Q: What does r²SCAN give for YSc₂InN₄ [I4/mmm]?
A: The formation enthalpy is -1.49 eV/atom.

Task: estimate the PBE+D3(BJ) result for Li2PbGeSe4 [I-4].
Answer: formation enthalpy -0.62 eV/atom

Task: estimate the MACE-MPA-0+D3(BJ) (machine-learned potential) result for SiO₂ [I4₁/amd].
Answer: formation enthalpy -2.82 eV/atom
Experimentally, SiO2 (trigonal, P3121) has a formation enthalpy of -910.86 kJ/mol (298 K).

Task: estimate the MACE-MPA-0 (machine-learned potential) result for NiBi₄ [P4/nbm].
Answer: formation enthalpy 0.02 eV/atom